Task: estimate the DFT (PBEsol) result for Li2HgSnS2Te2 (C2) (+3.6% shear strain between [010] and [001]).
Answer: elastic strain energy 2.041 meV per atom and shear stress τ 0.675 GPa

Task: estimate the r2SCAN meta-GGA result for rhombohedral Cd4Hg3S6Se (R3m, no. 160).
Answer: lattice parameter along the a axis 4.204 Å, c lattice constant 71.98 Å, ρ 5.981 g/cc and mean distance to the closest neighbouring atom 2.561 Å